Calculated properties

NbTe2/InGaP2 (110) Schottky contact
functional: r²SCAN with HSE06 band edges
remark: this method failed its lab check
ΦBn: 1.09 eV
ΦBp: 0.64 eV

interface between a-Y0.6Zn0.4O1.3 and GaN
functional: r²SCAN with hybrid band edges
remark: a learned potential made the glass; this method failed a lab check: barrier for electrons
conduction-band offset ΔEc (barrier for electrons): 0.399 eV

interface between a-B2Si2O7 and ML MoTe2
functional: r²SCAN with hybrid band edges
remark: a learned potential made the glass; this method failed its lab check
conduction-band offset ΔEc (barrier for electrons): 2.542 eV
valence-band offset ΔEv (barrier for holes): 6.511 eV

Fd-3m NdPt2(111) on P21/c La2SiO5(010)
functional: r²SCAN+rVV10 with HSE06 band edges
remark: this method failed a lab check: a barrier's change between two metals on one substrate; 4f levels left out
ΦBn: 2.25 eV
ΦBp: 4.00 eV